Computed values

DFT (r2SCAN) gives rhombohedral perovskite LaGaO3 an optical permittivity ε_opt of 4.65, a frequency of the lowest-lying optic mode at the zone centre of 37 cm⁻¹, a maximum phonon frequency ω_max at Γ (with NAC) of 719 cm⁻¹ and an average frequency ω_avg of the polar lattice vibrations of 160 cm⁻¹.

DFT (r2SCAN) predicts that K2PdI4 in P4/mmm has an optical permittivity ε_opt of 3.58.

DFT (r2SCAN) predicts that double perovskite La2MgTiO6 has an optical permittivity ε_opt of 5.07, a lowest optical phonon frequency of -82 cm⁻¹ and a maximum phonon frequency ω_max at Γ (with NAC) of 749 cm⁻¹.

DFT (r2SCAN) predicts that Cs2GeO3 in Cmcm has an optical permittivity ε_opt of 2.89, a frequency of the lowest-lying optic mode at the zone centre of 55 cm⁻¹ and a maximum phonon frequency ω_max at Γ (with NAC) of 842 cm⁻¹.

DFT (r2SCAN) gives Na2Be(CO3)2 in C2 an optical permittivity ε_opt of 2.21, a lowest optical phonon frequency of 129 cm⁻¹, a maximum phonon frequency ω_max at Γ (with NAC) of 1649 cm⁻¹ and a polar coupling factor 1/ε(∞) − 1/ε(0) of 0.245.

DFT (r2SCAN) predicts that CuAuSe4 in P2_1/m has an optical permittivity ε_opt of 16.11, a frequency of the lowest-lying optic mode at the zone centre of 59 cm⁻¹, a maximum phonon frequency ω_max at Γ (with NAC) of 244 cm⁻¹ and a polar coupling factor 1/ε(∞) − 1/ε(0) of 0.0057.

DFT (r2SCAN) gives Lu2Zr3O9 in P1 an optical permittivity ε_opt of 4.55, a frequency of the lowest-lying optic mode at the zone centre of 63 cm⁻¹, a maximum phonon frequency ω_max at Γ (with NAC) of 805 cm⁻¹ and an average frequency ω_avg of the polar lattice vibrations of 118 cm⁻¹.

DFT (r2SCAN) predicts that Rb2KTlCl4 in R3m has an optical permittivity ε_opt of 3.08.